crystal; space group; system; functional; remark; result
Sr2Pd4CuSn3; P-4m2, no. 115; indium at the palladium position (site 1 of 3), 1 in every 16 substituted; r²SCAN; -; ΔE_sub 0.85 eV
MnAuZn6; P4/mmm; -; SevenNet-0 (machine-learned potential); doubtful: it relaxed to a cell whose proportions differ from the given one's by over 8%; "arithmetic mean of the Voigt and Reuss shear moduli 5.28 GPa; Young's modulus (Voigt–Reuss–Hill average) 15.53 GPa; C11 105.9 GPa; C12 86.22 GPa; C13 82.16 GPa; C33 92.53 GPa"